Q: What does r²SCAN give for Al substituting for Cd in CdSnAs2 (R-3m) (1 in 7) (remark: doubtful: it includes the strain energy of another functional's geometry)?
A: The substitution energy is -0.4 eV.

Q: What does r²SCAN give for vanadium replacing Mo (next to 4 S and 2 Se) in monoclinic Mo4 S4 Se1 Te3 (Cm) (1 in every 8 substituted) (remark: doubtful: it includes the strain energy of another functional's geometry)?
A: The substitution energy is -0.2 eV.

Q: What does MACE-MPA-0 (machine-learned potential) give for Al substituting for Zn in zinc-blende ZnSe (F-43m) (1 in 16)?
A: The substitution energy is 0.2 eV.

Q: What does SevenNet-l3i5 (machine-learned potential) give for N substituting for O in rutile-type ZrO2 (P42/mnm) (1 in 16)?
A: The substitution energy is 5.4 eV.

Q: What does PBEsol give for a $\mathrm{Pd_{Ni}}$ center in L10 CuNi (1 in every 16 substituted)?
A: The substitution energy is -0.1 eV.

Q: What does PBEsol give for a $\mathrm{In_{Sn}}$ center (next to 3 Ge and 1 Si) in trigonal Ge3 Si1 Sn2 (P3m1) (1 in every 8 substituted)?
A: The substitution energy is 0.3 eV.

Task: estimate the r²SCAN result for a $\mathrm{Sb_{Sn}}$ center (site 2 of 2) in rhombohedral Mg1 O6 Sn2 Zn1 (R3) (1 in every 8 substituted).
Answer: substitution energy 2.2 eV

Task: estimate the PBEsol result for Ti substituting for In in InGa2AlO6 (R3) (1 in 4).
Answer: substitution energy -2.7 eV

Q: What does PBEsol give for a $\mathrm{Si_{Ga}}$ center in rhombohedral As1 Ga1 In1 Sb1 (R3m) (1 in every 7 substituted)?
A: The substitution energy is 1.1 eV.

Task: estimate the PBEsol result for a $\mathrm{W_{Hf}}$ center in C15 HfZn$_2$ (Fd$\bar{3}$m) (1 in every 8 substituted).
Answer: substitution energy 0.9 eV

Task: estimate the SevenNet-0 (machine-learned potential) result for a $\mathrm{Al_{Si}}$ center (next to 1 Pd, 5 Pt and 2 Si) in monoclinic Ge1 Pd1 Pt3 Si3 (Pm) (1 in every 12 substituted).
Answer: substitution energy -0.8 eV

Task: estimate the SevenNet-l3i5 (machine-learned potential) result for a $\mathrm{C_{N}}$ center in hexagonal Al1 N1 Zr2 (P6$_3$/mmc) (1 in every 8 substituted).
Answer: substitution energy 1.5 eV

Q: What does PBEsol+D3 give for a $\mathrm{N_{O}}$ center in tetragonal Cd1 O1 (P4$_2$/mnm) (1 in every 16 substituted) (remark: doubtful: it includes the strain energy of another functional's geometry)?
A: The substitution energy is 4.2 eV.

Task: estimate the PET-OMat-S (machine-learned potential) result for Cl substituting for S (site 2 of 2) in TaS2 (R-3m) (1 in 16) (remark: doubtful: it includes the strain energy of another functional's geometry).
Answer: substitution energy -0.4 eV

Task: estimate the vdW-DF-C09 result for a $\mathrm{Sb_{W}}$ center in hexagonal Nb1 Se2 Te2 W1 (P$\bar{6}$m2) (1 in every 4 substituted) (remark: doubtful: it includes the strain energy of another functional's geometry).
Answer: substitution energy 2.7 eV

Q: What does SevenNet-0 (machine-learned potential) give for a $\mathrm{Ag_{Fe}}$ center in FeSb$_3$ skutterudite (1 in every 8 substituted)?
A: The substitution energy is 0.7 eV.

Q: What does MACE-MPA-0 (machine-learned potential) give for a $\mathrm{Ag_{Mg}}$ center in C15b Laves phase CaMgNi$_4$ (1 in every 4 substituted)?
A: The substitution energy is 0.6 eV.

Task: estimate the LDA result for a $\mathrm{Cl_{Se}}$ center in α-CdIn$_2$Se$_4$ (1 in every 16 substituted).
Answer: substitution energy 0.0 eV

Task: estimate the PBEsol result for a $\mathrm{Cl_{O}}$ center (site 2 of 4) in tetragonal Hf2 O9 Sr3 Ta1 (P4/mmm) (1 in every 18 substituted).
Answer: substitution energy 4.9 eV

Q: What does PBEsol give for a $\mathrm{Sb_{Te}}$ center in chalcopyrite CuGaTe$_2$ (1 in every 16 substituted)?
A: The substitution energy is 0.7 eV.

Q: What does LDA give for a $\mathrm{Ti_{V}}$ center in zircon-type YVO$_4$ (1 in every 6 substituted) (remark: doubtful: it includes the strain energy of another functional's geometry)?
A: The substitution energy is 1.4 eV.

Q: What does PET-MAD-S 1.6 (machine-learned potential) give for La substituting for Sr in Ba3SrS4 (Pm-3m) (1 in 4)?
A: The substitution energy is 0.1 eV.

Q: What does LDA give for P substituting for Se (site 1 of 3) in Zn6S2Se3Te (P3m1) (1 in 9) (remark: doubtful: it includes the strain energy of another functional's geometry)?
A: The substitution energy is 1.6 eV.

Q: What does PET-MAD-S 1.6 (machine-learned potential) give for a $\mathrm{In_{Sc}}$ center in hexagonal Ag1 Ge1 N4 Sc2 (P$\bar{6}$m2) (1 in every 8 substituted)?
A: The substitution energy is 4.4 eV.

Q: What does MACE-MPA-0 (machine-learned potential) give for P substituting for Se (site 4 of 7) in Sn4SSe7 (Pm) (1 in 14) (remark: doubtful: it includes the strain energy of another functional's geometry)?
A: The substitution energy is 1.7 eV.

Task: estimate the PBEsol result for a $\mathrm{F_{O}}$ center in rock-salt LaO (1 in every 16 substituted).
Answer: substitution energy 1.0 eV

Q: What does PBE give for a $\mathrm{As_{Si}}$ center (next to 3 Ge, 3 Mo, 2 Si and 2 W) in tetragonal Ge4 Mo3 Si4 W1 (P4mm) (1 in every 8 substituted)?
A: The substitution energy is 0.8 eV.

Q: What does MACE-MPA-0 (machine-learned potential) give for B substituting for C in Cr3TaCN3 (P3m1) (1 in 4)?
A: The substitution energy is 0.3 eV.

Task: estimate the rSCAN result for vanadium replacing Ta in monoclinic Nb1 O5 Ta1 (P2/m) (1 in every 4 substituted) (remark: doubtful: it includes the strain energy of another functional's geometry).
Answer: substitution energy 3.0 eV

Task: estimate the SevenNet-l3i5 (machine-learned potential) result for a $\mathrm{W_{Mo}}$ center in trigonal Mo1 N2 Nb1 (P$\bar{3}$m1) (1 in every 8 substituted).
Answer: substitution energy -1.3 eV

Q: What does PET-MAD-S 1.6 (machine-learned potential) give for a $\mathrm{Sb_{Ge}}$ center in tetragonal Ge1 Si6 Sn1 (P$\bar{4}$2m) (1 in every 4 substituted)?
A: The substitution energy is 0.6 eV.

Q: What does PBE give for a $\mathrm{Ge_{Ga}}$ center in rhombohedral Al4 Ga1 N5 (R3m) (1 in every 4 substituted) (remark: doubtful: it includes the strain energy of another functional's geometry)?
A: The substitution energy is 2.5 eV.